{"formula": "WMoSeS3", "sg": "P-6m2, hexagonal", "xc": "r²SCAN", "NLO coefficient d_powder [pm/V]": 9.55, "d_max for E(2ω) ∥ E(ω) [pm/V]": 13.8, "Miller coefficient [pm/V]": 0.008}
{"formula": "Li2O2", "sg": "P-62m, hexagonal", "xc": "r²SCAN", "NLO coefficient d_powder [pm/V]": 0.27, "d_max for E(2ω) ∥ E(ω) [pm/V]": 0.39, "Miller coefficient [pm/V]": 0.051}
{"formula": "BaSrCaMoO6", "sg": "F-43m, cubic", "xc": "r²SCAN", "NLO coefficient d_powder [pm/V]": 0.45, "d_max for E(2ω) ∥ E(ω) [pm/V]": 0.61, "refractive index": 2.09, "Miller coefficient [pm/V]": 0.012}
{"formula": "TiFeRuSi", "sg": "F-43m, cubic", "xc": "r²SCAN", "NLO coefficient d_powder [pm/V]": 48.4, "d_max for E(2ω) ∥ E(ω) [pm/V]": 66.1, "refractive index": 5.113, "Miller coefficient [pm/V]": 0.003}
{"formula": "MgZn3Se4", "sg": "I-42m, tetragonal", "xc": "r²SCAN", "NLO coefficient d_powder [pm/V]": 13.3, "d_max for E(2ω) ∥ E(ω) [pm/V]": 18.2, "Miller coefficient [pm/V]": 0.124}
{"formula": "KNbO3", "sg": "P4mm, tetragonal", "xc": "r²SCAN", "NLO coefficient d_powder [pm/V]": 11.7, "d_max for E(2ω) ∥ E(ω) [pm/V]": 15.6, "Miller coefficient [pm/V]": 0.173}
{"formula": "SrIn(BF4)F2", "sg": "P1, triclinic", "xc": "r²SCAN", "NLO coefficient d_powder [pm/V]": 1.74, "d_max for E(2ω) ∥ E(ω) [pm/V]": 3.68, "Miller coefficient [pm/V]": 0.670}
{"formula": "KCa2(HPO4)(H2PO4)3·2H2O", "sg": "P1, triclinic", "xc": "r²SCAN", "NLO coefficient d_powder [pm/V]": 0.18, "d_max for E(2ω) ∥ E(ω) [pm/V]": 0.38, "Miller coefficient [pm/V]": 0.068}